At the HSE06 ΔSCF on r2SCAN+rVV10 geometries level, an S atom (bonded to 2 H, and to Si of the surface) of intact adsorbed H2S on bare β-Si3N4(10-10) (coverage 0.76 per nm²) (remark: its lab check passed, but had no case like this; less sure, as electrons probably drifted into a level that the hole pulls down) shows a S 2p3/2 binding energy (referenced to the vacuum level of the adsorbate-free surface, calibrated to one measured line) of 172.08 eV.
According to r2SCAN ΔSCF on r2SCAN+rVV10 geometries, a surface S atom (bonded to H and Ge, and to Hf of the adsorbate; level with the adsorbate-free surface's top heavy atom) beside the adsorbed product of the step S-H* + HfCl4 → S-HfCl3* + HCl on Ge(100)-(2×1), with one SH and one H on each dimer, and every SH on the same side of the row (coverage 0.78 per nm²) (remark: its lab check passed, but had no case like this; the product may have lower forms) has a S 2p3/2 binding energy (referenced to the vacuum level of the adsorbate-free surface, calibrated to one measured line) of 167.95 eV.
At the PBEsol ΔSCF on r2SCAN+rVV10 geometries level, an S atom (in a molecule with no bond to the surface; bonded to H and C) of intact adsorbed HexSH on H_fcc/Ru(0001) at θ_H = 1 (coverage 0.99 per nm²) (remark: its lab check passed, but had no case like this) shows a binding energy of the S 2p3/2 photoemission line (zero at the Fermi level, calibrated using one measured line) of 162.85 eV.
At the PBEsol ΔSCF on r2SCAN+rVV10 geometries level, a surface S atom (bonded to Zn, and to Ti of the adsorbate; accepting 2 H bonds from S; 0.1 Å below the adsorbate-free surface's top heavy atom) beside the adsorbed product of the step S-H* + TiCl4 → S-TiCl3* + HCl on zinc-blende ZnS(110), with one H2S for each top Zn, a third of them split into SH and H (coverage 0.82 per nm²) (remark: its lab check passed, but had no case like this; the surface is metastable, as it has a lower form; the product may have lower forms) shows a S 2p3/2 binding energy (referenced to the vacuum level of the adsorbate-free surface, calibrated to one measured line) of 166.37 eV and a ΔEB(S 2p3/2) relative to the substrate line of -0.10 eV.
At the PBEsol ΔSCF on r2SCAN+rVV10 geometries level, an S atom (in F3S; bonded to 3 F, and to Ge of the surface) of reacted SF6 (split into F3S (on Ge), F (on Ge) and 2 × F (on Si)) on p(2×2) asymmetric-dimer phase of clean Si₀.₅Ge₀.₅(100) (coverage 0.82 per nm²) (remark: its lab check passed, but had no case like this; one random arrangement of the alloy; other products may be lower; less sure, as electrons probably drifted into a level that the hole pulls down) shows a S 2p3/2 binding energy (referenced to the vacuum level of the adsorbate-free surface, calibrated to one measured line) of 170.90 eV.
At the r2SCAN ΔSCF on HSE06 geometries level, an added S atom (bonded to 1 Ga at 2.28 Å and 1 In at 2.46 Å with an angle of 110°; 1.0 Å into the In0.5Ga0.5As from the interface) at an As dangling bond (backed by one As, one Ga and one In) with S in place of the As (charge -2; 1.0 Å into the In0.5Ga0.5As from the interface) in a stack of Al₂O₃ on In₀.₅Ga₀.₅As(001) (As-term.) (remark: atoms' shifts narrowly missed their lab check; one small model of the interface; the alloy is an ordered stand-in; includes a wider rearrangement of the stack) shows a S 2p3/2 BE referenced to the In₀.₅Ga₀.₅As VBM (calibrated to a single experimental peak) of 160.22 eV.
At the PBEsol ΔSCF on r2SCAN+rVV10 geometries level, an S atom (bonded to H and C, and to Ti of the surface) of intact adsorbed MeSH on hydroxylated anatase TiO2(001), with 4.7 terminal OH per nm² (coverage 0.78 per nm²) (remark: its lab check passed, but had no case like this; the real surface's full reconstruction is left out) shows a S 2p3/2 binding energy (referenced to the vacuum level of the adsorbate-free surface, calibrated to one measured line) of 169.19 eV.
According to HSE06 ΔSCF on r2SCAN+rVV10 geometries, an S atom (in Cl3HSW; bonded to H and W) of the adsorbed product of the step O-WCl4* + H2S → O-WCl3(SH)* + HCl (earlier: WCl5 binds at O-H and loses Cl as HCl) on (101) face of alpha-cristobalite SiO₂ carrying 4.9 hydroxyls per square nanometre as single silanols (coverage 0.61 per nm²) (remark: its lab check passed, but had no case like this; the product may have lower forms) has a S 2p3/2 binding energy (referenced to the vacuum level of the adsorbate-free surface, calibrated to one measured line) of 169.21 eV.